Calculations on the reaction Ir(cyclo[CCH2CH2CHCHCH2CH2CH])(EtCp)* → Ir(EtCp)* + cyclo[CCH2CH2CHCHCH2CH2CH]* on Si-terminated IrSi(011) (axes b < a < c) with r2SCAN+rVV10//rev-vdW-DF2 (remark: the same calculation in rev-vdW-DF2 missed its lab check; the barrier may be far too high, as the path may not begin at the reactant's lowest pose) yield an activation barrier from the adsorbed reactant of 1.50 eV.
With RPBE//rev-vdW-DF2, we obtain for the decomposition of RuO<sub>4</sub>* to RuO<sub>3</sub>* + O* over aluminum-terminated RuAl(100) with preadsorbed hydrogen (16.7 atoms/nm²) (supercell area of 1.07 nm²) (remark: the surface itself rearranges; the layer rearranges into a higher form than its reference, and a lower one may exist; the saddle has no imaginary mode on a rigid slab) an activation barrier from the adsorbed reactant of 0.85 eV.
Calculations on the reaction H<sub>2</sub>* → 2 H* on Al/Ni-terminated NiAl(110) precovered with 4.3 N(CH<sub>3</sub>)<sub>2</sub> per nm² (supercell area of 0.94 nm²) with r2SCAN+rVV10//rev-vdW-DF2 (remark: the same calculation in rev-vdW-DF2 missed its lab check on clean surfaces' barriers; the barrier may be far too high, as the path may not begin at the reactant's lowest pose) yield an activation barrier from the adsorbed reactant of 0.04 eV, a reverse activation barrier from the separately adsorbed products of 1.10 eV and an energy of the transition state less that on the clean surface, both relative to the gas of 0.02 eV.
With r2SCAN+rVV10//rev-vdW-DF2, we obtain for the reaction SiBrCH3* → CH3* + SiBr* on W(110) (remark: the same calculation in rev-vdW-DF2 missed its lab check; the path may rise further; only an estimate, as no saddle converged) an activation barrier from the adsorbed reactant of 0.21 eV.